First-principles data

Q: What does DFT-r2SCAN give for CuAuSi (Fmmm)?
A: The magnitude of CQ(Au) is 357 MHz, the highest nuclear quadrupole resonance frequency of gold is 179 MHz and the η of the EFG at Si is 0.02.

Q: What does r2SCAN + SOC give for TaNbVO₆ (P3̄1c)?
A: The magnetocrystalline anisotropy coefficient is 0.0079 MJ/m³ and the magnetic anisotropy energy (MAE) is 0.0049 meV per magnetic atom.

Q: What does DFT-r2SCAN give for Ir-193 Mossbauer data on Ba₆IrPdAg₂ (R3)?
A: The Ir Mössbauer ΔEQ is -0.16 mm/s, the Ir-site Vzz is -1.04 ×10²¹ V/m² and the η of the EFG at Ir is 0.00.

Q: What does DFT-r2SCAN give for ZnMn2Se4 (Fd-3m)?
A: The lowest plasmon energy is 17.99 eV.

Q: What does DFT-r2SCAN give for MgIn₁₂Bi₃ (P4/mmm)?
A: The energy above hull (E_hull) is 95 meV/atom.

Q: What does DFT-r2SCAN give for Au-197 Mossbauer data on Ti₂PdAu (P4/mmm)?
A: The Au Mössbauer ΔEQ is -1.81 mm/s, the Au-site Vzz is -17.0 ×10²¹ V/m² and the η of the EFG at Au is 0.00.

Task: estimate the DFT-r2SCAN result for Au-197 Mossbauer data on Ni₆AuZn₅ (P2/m).
Answer: Au Mössbauer ΔEQ -0.37 mm/s, Au-site Vzz -3.37 ×10²¹ V/m² and η of the EFG at Au 0.42

Task: estimate the HSE06 + SOC result for Rh2UO6 (P42/mnm) (remark: The electrons are so heavy that they may hop rather than move in bands, which the calculation assumes).
Answer: Sa (undoped, 900 K) 720 μV K⁻¹ and Seebeck coefficient along c at zero doping and T = 900 K 1159 μV K⁻¹

Task: estimate the r2SCAN with HSE06 band edges result for Cl on O's site in Ba2SrO3 (Immm) (site 4j at 0.5 0 0.15, in the growth that favours it most) (remark: further charges may be stable).
Answer: formation energy (EF = Eg/2) -0.28 eV

Q: What does r2SCAN+rVV10 give for LaTe3 (Cmcm)?
A: The luminous transmittance of a 10 nm thick film is 57 %.

Q: What does r2SCAN with HSE06 band edges give for Si on the Sb site in BiSnSbO₆ (P312) (optimal growth conditions for forming the defect) (remark: further charges may be stable)?
A: The formation energy (EF = Eg/2) is 1.29 eV.

Task: estimate the HSE06 with a spin-orbit shift result for a GeSe/PbBi₂Te₄ van der Waals heterostructure (remark: unreliable, as it has next to no gap).
Answer: calculated band gap of the bottom layer 0.449 eV and calculated band gap of the top layer 1.819 eV